Computed values

Task: estimate the r2SCAN+rVV10 result for the band of the free N-H stretch of hydrogen-bonded NH2 bonded to Si (the higher in wavenumber of 2 such; one mode per cell) at the reacting site after the step N-HfCl(NH2)2* + NH3 → N-Hf(NH2)3* + HCl (earlier: HfCl4 binds at N-H and loses Cl as HCl, then NH3 replaces the grafted group's Cl with NH2, releasing HCl (twice)) on β-Si3N4(0001) with 6.0 NH2 and 6.0 NH per nm² (1.5 nm² cell) (remark: the product may have lower forms).
Answer: mean length of the bonds involved in the stretch 1.011 Å and Cartesian spring constant between the bonded atoms along the internuclear axis 42.1 eV/Å²

Task: estimate the r2SCAN on r2SCAN+rVV10 geometries result for a Si atom (bonded to 3 Cl and Si) of intact adsorbed Si2Cl6 on hydroxylated monoclinic ZrO2(-111), with 4.5 bridging OH per nm² (coverage 0.75 per nm²) (remark: partly dissociated, with a bond stretched by over 18%; a bond of the surface opens).
Answer: ground-state QTAIM charge of Si 1.94 e, Si Bader charge (core-hole state, incl. hole charge) 1.37 e and ΔN_Bader of the adsorbate (core-hole state minus ground state, overestimates charge transfer) 0.16